Calculations on monoclinic Ag2TeS2 in C2/m with r2SCAN+rVV10, for the best-conducting or the mean polarisation (remark: above a zero of ε1 at 0.68 eV that is too damped to count) yield a lowest plasmon energy ħω_p (highest-conductivity or averaged polarization) of 14.16 eV.
Calculations on orthorhombic Ni4Nb in Imma with r2SCAN, for the best-conducting or the mean polarisation (remark: above a zero of ε1 at 0.28 eV that is too damped to count) yield a lowest plasmon energy ħω_p (highest-conductivity or averaged polarization) of 15.11 eV.